{"compound": "Ru2TaNbN4", "space_group": "P3m1", "method": "SevenNet-l3i5 (machine-learned potential)", "remark": "doubtful: it relaxed to a cell whose proportions differ from the given one's by over 8%", "bulk modulus [GPa]": 218}